First-principles data

Within DFT-r2SCAN, cubic double perovskite strontium chromium rhenium oxide is found to have a mean spins within spheres (Cr) of 2.20 μB.
Ba3Fe2RuO9 [P-3m1] was studied in DFT-r2SCAN, where its mean spins within spheres (Fe) equals 3.69 μB.